LDA gives an ultrathin sheet of Na2TcI6 (R-3) (3 layers) a D(E) averaged from about 0.2 eV below to about 0.2 eV above EF of 1.162 states/eV per atom. GGA-PBEsol gives Ga4Se4TeS (Pmm2) a V/N of 27.8 A^3/atom. r²SCAN gives O-site F (2-fold site) in Bi2WO6 (bismuth tungstate) (P4_2/mnm) (1 in 24) (remark: doubtful) a substitution energy E_sub of -0.48 eV. r2SCAN+D3(BJ) predicts that Sr2Cu7AgAs4 (Cc) (far pair) has a D(E) averaged from about 0.4 eV below to about 0.4 eV above EF of 0.213 states/eV per atom and a pair interaction energy E_int (negative values indicate attraction) of 0.038 eV. rigid-ion Morse (force field) predicts that SnSiO4 (Cc) (remark: doubtful: it relaxed to a cell whose proportions differ from the given one's by over 8%) has a V/N of 16.5 A^3/atom. HSE06 predicts that the (100) surface of Pd2Ni (I4/mmm) (4.1 Å film) has a WF of 4.46 eV. LDA gives MgZnAl4O8 (Amm2) (remark: doubtful: it includes the strain energy of another functional's geometry) a formation energy of -3.13 eV atom⁻¹. HSE06 gives the (11-20) surface of PbTe (P63/mmc) (11.2 Å film) an IP of 4.56 eV. When PbTe (Fm-3m) is measured, the ionisation energy is 4.9 eV (photoemission threshold). r2SCAN+SOC predicts that the (101) surface of Ca5Pd4Ag (P4/mmm) (13.7 Å film) (remark: doubtful: it includes the strain energy of another functional's geometry) has a γ_surf of 1.18 J m-2. r²SCAN predicts that the (100) surface of LaFe2PN (Cmcm) (7.5 Å film) has a WF of 3.53 eV. HISS gives the (010) surface of Cu2HgSiSSe3 (Cm) (4.0 Å film) a calculated lowest direct band-gap energy E_dir of 2.880 eV. HSE06 predicts that Cr-site Cu in C11b Cr2Al (I4/mmm) (1 in 18) has a D(E) averaged from about 0.4 eV below to about 0.4 eV above EF of 0.414 states/eV per atom. vdW-DF-cx gives the (110) surface of ZrNiCuAl (F-43m) (8.6 Å film) (remark: doubtful: it includes the strain energy of another functional's geometry) a γ_surf of 2.10 J m-2. GGA-PBEsol gives Cu2ZrS3 (C2/m) a V/N of 18.1 A^3/atom. BEEF-vdW gives Na substituting for Al in WAl12 (Im-3) (1 in 24) a substitution energy E_sub of 1.82 eV. r2SCAN+rVV10 predicts that the (111) surface of L12 VPd3 (11.1 Å film) has a WF of 4.69 eV.